compound; symmetry; system; method; result
rhombohedral Hf₅Ga₂N₃; R3̄m, #166; face: (0 0 1); DFT (r2SCAN); "surface energy of the lowest termination of (001) 1.91 J/m²; work function of the lowest termination of (001) 4.16 eV"
tetragonal BiPd₆Mn; P4/mmm, #123; face: (0 0 1); DFT (r2SCAN); "surface energy of the lowest termination of (001) 0.71 J/m²; work function of the lowest termination of (001) 3.90 eV"
Hf2Ta2VAlC4; P63/mmc; face: (0 0 1); DFT (r2SCAN); "surface energy of the lowest termination of (001) 1.63 J/m²; work function of the lowest termination of (001) 4.03 eV"
monoclinic Sc₅SiTe₅; C2/m, #12; face: (0 0 1); DFT (r2SCAN); "surface energy of the lowest termination of (001) 0.52 J/m²; work function of the lowest termination of (001) 4.51 eV"
tetragonal AgLaOSe; P4/nmm, #129; -; r²SCAN+rVV10; surface energy of the lowest termination of (001) 0.847 J/m²
tetragonal In₂MnHg₄Te₈; I4̄m2, #119; face: (0 0 1); r²SCAN+rVV10; surface energy of the lowest termination of (001) 0.39 J/m²
tetragonal Bi₄InLa₂; P4̄m2, #115; face: (0 0 1); r²SCAN+rVV10; "surface energy of the lowest termination of (001) 0.40 J/m²; work function of the lowest termination of (001) 4.66 eV"
AlAs; -; -; r²SCAN+rVV10; surface energy of the lowest termination of (001) 1.332 J/m²